Simulation summary

## CH3* → CH2* + H* on CH3-precovered Rh(211) (7.5 CH3/nm²), surface cell area 1.07 nm²
harmonic transition-state theory on optB88-vdW//rev-vdW-DF2 results
remark: the same calculation in rev-vdW-DF2 missed its lab check on clean surfaces' barriers; the layer rearranges into a higher form than its reference, and a lower one may exist
base-10 logarithm of the forward reaction rate constant in s⁻¹ at 200 °C: 9.7
base-10 logarithm of the forward reaction rate constant in s⁻¹ at 300 °C: 10.3
base-10 logarithm of the forward reaction rate constant in s⁻¹ at 400 °C: 10.7

## reaction Ru(CH2CHCHCH2)(PhEt)* → Ru(cyclo[C(CH2CH2)CHCHCHCHCH])(CH2CHCHCH2)* + H* on Ru(10-15) precovered with 11.8 H per nm², 1.69 nm² cell, PhEt: ethylbenzene
harmonic transition-state theory on r2SCAN+rVV10//rev-vdW-DF2 results
remark: the same calculation in rev-vdW-DF2 missed its lab check on clean surfaces' barriers; an adsorbate's ring lies on the surface, and has nearly left its metal; may be too fast, as any rise to the separated fragments isn't counted
base-10 logarithm of the forward reaction rate constant in s⁻¹ at 200 °C: 1.4
base-10 logarithm of the forward reaction rate constant in s⁻¹ at 300 °C: 3.2
base-10 logarithm of the forward reaction rate constant in s⁻¹ at 400 °C: 4.5

## Al(CH3)2Cl* dissociation into Al(CH3)2* and Cl* on Al-terminated RuAl(100) with 16.7 preadsorbed O atoms per nm², surface cell area 1.07 nm²
harmonic transition-state theory on rev-vdW-DF2 results
remark: this method missed its lab check on clean surfaces' barriers; the surface itself rearranges; the layer rearranges into a lower form than its reference; it may split as it lands; the layer has a lower arrangement that the search missed; counts from the reactant's rearranged layer; may be too fast, as any rise to the separated fragments isn't counted
base-10 logarithm of the forward reaction rate constant in s⁻¹ at 200 °C: 10.2
base-10 logarithm of the forward reaction rate constant in s⁻¹ at 300 °C: 10.6
base-10 logarithm of the forward reaction rate constant in s⁻¹ at 400 °C: 10.9

## elementary step AlCl3* → AlCl2* + Cl* on the Al/Ni-terminated NiAl(110) surface precovered by 1.2 iPr-amd nm⁻², 1.64 nm² cell, iPr-amd: N,N'-diisopropylacetamidinate
harmonic transition-state theory on optB88-vdW//rev-vdW-DF2 results
remark: the same calculation in rev-vdW-DF2 missed its lab check on clean surfaces' barriers; the barrier may be too high, as the path starts above the reactants' lowest state; may be too fast, as any rise to the separated fragments isn't counted
base-10 logarithm of the forward reaction rate constant in s⁻¹ at 200 °C: 8.3
base-10 logarithm of the forward reaction rate constant in s⁻¹ at 300 °C: 9.1
base-10 logarithm of the forward reaction rate constant in s⁻¹ at 400 °C: 9.6
log10 of the reactive sticking coefficient at 300 °C, neglecting site blocking by the layer: 0.0

## the reaction CH3OH* → CH3O* + H* on Mo(110) precovered with 1.7 C6H6 per nm², 1.75 nm² cell
harmonic transition-state theory on optB88-vdW//rev-vdW-DF2 results
remark: the same calculation in rev-vdW-DF2 missed its lab check on clean surfaces' barriers
base-10 logarithm of the forward reaction rate constant in s⁻¹ at 200 °C: 10.8
base-10 logarithm of the forward reaction rate constant in s⁻¹ at 300 °C: 11.1
base-10 logarithm of the forward reaction rate constant in s⁻¹ at 400 °C: 11.4
300 °C reverse rate constant per site at unit coverages, log10(k/s⁻¹): -2.7

## reaction Si2H6* + Cl* → SiH3SiH2* + HCl* on Ni-terminated δ-Ni2Si(100) (axes b < a < c) precovered with 5.7 Cl per nm², surface cell area 1.05 nm²
harmonic transition-state theory on optB88-vdW//rev-vdW-DF2 results
remark: the same calculation in rev-vdW-DF2 missed its lab check on clean surfaces' barriers; the layer rearranges into a higher form than its reference, and a lower one may exist; it may split as it lands
log10 of the forward rate constant in s⁻¹ at 200 °C, per site at unit coverages: -1.7
log10 of the forward rate constant in s⁻¹ at 300 °C, per site at unit coverages: 1.0
log10 of the forward rate constant in s⁻¹ at 400 °C, per site at unit coverages: 2.9

## CH3CO* dissociation into CH3* and CO* on Ir(100)
harmonic transition-state theory on RPBE//rev-vdW-DF2 results
base-10 logarithm of the forward reaction rate constant in s⁻¹ at 200 °C: -0.6
base-10 logarithm of the forward reaction rate constant in s⁻¹ at 300 °C: 1.8
base-10 logarithm of the forward reaction rate constant in s⁻¹ at 400 °C: 3.5
300 °C reverse rate constant per site at unit coverages, log10(k/s⁻¹): -5.9

## elementary step *SiHBr2 → *SiHBr + *Br on tetragonal-phase MoSi2(110) with mixed Mo/Si termination
harmonic transition-state theory on optB88-vdW//rev-vdW-DF2 results
remark: the same calculation in rev-vdW-DF2 missed its lab check on barriers; the saddle has no imaginary mode on a rigid slab; the saddle is mainly another motion than the bond's breaking
base-10 logarithm of the forward reaction rate constant in s⁻¹ at 200 °C: 10.4
base-10 logarithm of the forward reaction rate constant in s⁻¹ at 300 °C: 10.8
base-10 logarithm of the forward reaction rate constant in s⁻¹ at 400 °C: 11.1
300 °C reverse rate constant per site at unit coverages, log10(k/s⁻¹): 10.1

## reaction Ni(dmap)2* → Ni(CH3N(CH3)CH2C(CH3)O)(dmap)* + H* on Ni/Si-terminated NiSi(111) precovered with 5.2 Cl per nm², 1.54 nm² cell, dmap: 1-dimethylamino-2-propoxide
harmonic transition-state theory on r2SCAN+rVV10//rev-vdW-DF2 results
remark: the same calculation in rev-vdW-DF2 missed its lab check on clean surfaces' barriers; the layer rearranges into a higher form than its reference, and a lower one may exist; the search may have missed a lower arrangement of the layer; may be too fast, as any rise to the separated fragments isn't counted
base-10 logarithm of the forward reaction rate constant in s⁻¹ at 200 °C: -2.1
base-10 logarithm of the forward reaction rate constant in s⁻¹ at 300 °C: 0.6
base-10 logarithm of the forward reaction rate constant in s⁻¹ at 400 °C: 2.6
log10 of the reactive sticking coefficient at 300 °C, neglecting site blocking by the layer: 0.0

## reaction Mo((CH3)3CNH)((CH3)3CN)N* → Mo((CH3)3CN)N* + (CH3)3CNH* on Mo/N-terminated β-Mo2N(001)
harmonic transition-state theory on r2SCAN+rVV10//rev-vdW-DF2 results
remark: the same calculation in rev-vdW-DF2 missed its lab check on barriers
base-10 logarithm of the forward reaction rate constant in s⁻¹ at 200 °C: 1.6
base-10 logarithm of the forward reaction rate constant in s⁻¹ at 300 °C: 3.6
base-10 logarithm of the forward reaction rate constant in s⁻¹ at 400 °C: 5.0

## reaction IrCl3* + Si* → IrCl2* + SiCl* on Si-terminated IrSi(011) (axes b < a < c) precovered with 7.6 Si per nm², surface cell area 1.57 nm²
harmonic transition-state theory on r2SCAN+rVV10//rev-vdW-DF2 results
remark: the same calculation in rev-vdW-DF2 missed its lab check on clean surfaces' barriers; an adsorbed state may be short-lived; it may split as it lands; the surface itself rearranges; may be too fast, as any rise to the separated fragments isn't counted
log10 of the forward rate constant in s⁻¹ at 200 °C, per site at unit coverages: 2.3
log10 of the forward rate constant in s⁻¹ at 300 °C, per site at unit coverages: 4.2
log10 of the forward rate constant in s⁻¹ at 400 °C, per site at unit coverages: 5.5

## reaction Al(N(CH3)2)2* + ZrF4* → Al(N(CH3)2)2F* + ZrF3* on Al-terminated D023-ZrAl3(110)
harmonic transition-state theory on RPBE//rev-vdW-DF2 results
log10 of the forward rate constant in s⁻¹ at 200 °C, per site at unit coverages: 4.2
log10 of the forward rate constant in s⁻¹ at 300 °C, per site at unit coverages: 5.8
log10 of the forward rate constant in s⁻¹ at 400 °C, per site at unit coverages: 6.9
300 °C reverse rate constant per site at unit coverages, log10(k/s⁻¹): 8.3

## elementary step PtHF5* + * → PtF5* + H* on Pt(111)
harmonic transition-state theory on r2SCAN+rVV10//rev-vdW-DF2 results
remark: the same calculation in rev-vdW-DF2 missed its lab check on barriers; the path may rise further; only an estimate, as no saddle converged; further bonds break past the saddle
base-10 logarithm of the forward reaction rate constant in s⁻¹ at 200 °C: 2.0
base-10 logarithm of the forward reaction rate constant in s⁻¹ at 300 °C: 3.8
base-10 logarithm of the forward reaction rate constant in s⁻¹ at 400 °C: 5.1
300 °C reverse rate constant per site at unit coverages, log10(k/s⁻¹): 0.5

## AlH3Cl* → AlH2Cl* + H* step on the (001) face of Al/Cu-terminated η2-CuAl, indexed with b < c < a
harmonic transition-state theory on rev-vdW-DF2 results
remark: this method missed its lab check on barriers
base-10 logarithm of the forward reaction rate constant in s⁻¹ at 200 °C: 8.0
base-10 logarithm of the forward reaction rate constant in s⁻¹ at 300 °C: 8.9
base-10 logarithm of the forward reaction rate constant in s⁻¹ at 400 °C: 9.5
300 °C reverse rate constant per site at unit coverages, log10(k/s⁻¹): 10.3

## SiH2I2* dissociation into SiHI2* and H* on Si-terminated CoSi2(111) with 6.3 preadsorbed I atoms per nm², surface cell area 1.12 nm²
harmonic transition-state theory on RPBE//rev-vdW-DF2 results
remark: the layer has a lower arrangement that the search missed; the reactant is unbound in this method, so this means little
base-10 logarithm of the forward reaction rate constant in s⁻¹ at 200 °C: 0.3
base-10 logarithm of the forward reaction rate constant in s⁻¹ at 300 °C: 2.6
base-10 logarithm of the forward reaction rate constant in s⁻¹ at 400 °C: 4.2

## reaction HfCpNCl* → HfNCl* + (Cp)* on Hf/N-terminated HfN(100)
harmonic transition-state theory on RPBE//rev-vdW-DF2 results
remark: the saddle has no imaginary mode on a rigid slab; close to its periodic image, so may depend on the cell's size; the barrier may be too low, as DFT didn't follow the whole path; DFT didn't follow the whole path
base-10 logarithm of the forward reaction rate constant in s⁻¹ at 200 °C: -4.2
base-10 logarithm of the forward reaction rate constant in s⁻¹ at 300 °C: -1.2
base-10 logarithm of the forward reaction rate constant in s⁻¹ at 400 °C: 0.9
300 °C reverse rate constant per site at unit coverages, log10(k/s⁻¹): 3.6